Simulation summary

Formula & System & Functional & Remark & Result \\
\hline
gaseous IrBr⁺ & quartet, cation of: iridium monobromide & ωB97X-D3(BJ) & - & Ir-Br internuclear distance 2.224 angstrom \\
gaseous IrBr3 & - & PBE0-D3(BJ) & a ground state's spin is unsure & central-atom-to-ligand Ir-Br distance 2.311 angstrom; IAO atomic charge at the Ir centre 0.62 e; Bader charge of the central Ir atom 0.69 e \\
gaseous IrBr2 & name: iridium dibromide & ωB97X-D3(BJ) & - & Ir–Br interatomic distance (central atom to ligand) 2.317 angstrom; bromine–iridium–bromine angle 180 deg \\
gaseous IrBr2⁻ & triplet, anion of: iridium dibromide & ωB97X-D3(BJ) & - & Ir–Br interatomic distance (central atom to ligand) 2.403 angstrom; bromine–iridium–bromine angle 180 deg \\